Simulation summary

Crystal	Space group	Case	Functional	Remark	Result
ordered In0.25Ga0.75Sb0.75As0.25	R3m	-2% uniaxial strain along [11-20]	vdW-DF2	-	E(ε) − E(0) 2.380 meV atom⁻¹; longitudinal stress in uniaxial tension (+) or compression (−) -1.131 GPa
PtPdHgIn	Pmmm	-	PET-OMAD-S (machine-learned potential)	-	bulk elastic modulus 147 GPa
LaPd4Al3	R-3m	-	GGA-PBEsol	-	E_f -0.9 eV/atom
BaPtIrSi2	I-4m2	-	MS0	-	density of states within about 0.2 eV of the Fermi energy 0.348 states/eV per atom
LaFe4Al8	I4/mmm	at 5 GPa	HISS	-	calculated E_g 0.0 eV
Mg3NbIr4	I4_1/amd	-	r²SCAN	-	D_calc 12.89 g/cm^3; average nearest-neighbor distance 2.686 Å; cell parameter a 6.229 Å; lattice parameter c 12.41 Å
sulphur	C2/m	-	rev-vdW-DF2	-	calculated min. direct gap 1.067 eV
MnFe3Pt12	Im-3m	-	MACE-MPA-0 (machine-learned potential)	not the ground state	E_f -0.2 eV/atom
Cu2AlBS4	P1	-	DSH	-	median optical excitation energy 6.961 eV
Gd4PtHg2Ga	Pmmm	-2.25% uniaxial strain along [010]	GGA-PBEsol	without LO-TO splitting	highest Γ-point phonon frequency 151 1/cm
NaLiScSbS4	P2/m	-	GGA-PBEsol	-	calculated E_g 1.2 eV
Hf3Te	I-4	-	OFR2	-	density of states within about 0.4 eV of the Fermi energy 0.647 states/eV per atom